First-principles data

compound, space group, case, functional, result
rhombohedral AgLi3Nd2, R-3m, "ε = +3% along [0001], all other strain components zero", DFT-PBEsol, ⟨d_NN⟩ 2.975 Å; shortest Ag nearest-neighbour distance 3.016 Å; longest center-to-vertex distance in the Ag coordination polyhedron 3.250 Å
orthorhombic PbSi2CGe2, Imm2, in the SnSi2CGe2 lattice, DFT (r2SCAN), ⟨d_NN⟩ 2.106 Å; average of the 2 shortest interatomic distances from the Pb site 2.349 Å
tetragonal RuTiPb2O6, I4/m, "ε = +1.6% along [001], all other strain components zero", DFT (r2SCAN), ⟨d_NN⟩ 2.118 Å; shortest O nearest-neighbour distance 1.967 Å; longest center-to-vertex distance in the O coordination polyhedron 2.013 Å
Pb2SSe, -, "freestanding sheet, biaxial in-plane strain ε = +2%", DFT-PBEsol, ⟨d_NN⟩ 2.712 Å; z_max − z_min of the atomic positions 2.759 Å; shortest Se nearest-neighbour distance 2.768 Å; longest center-to-vertex distance in the Se coordination polyhedron 3.127 Å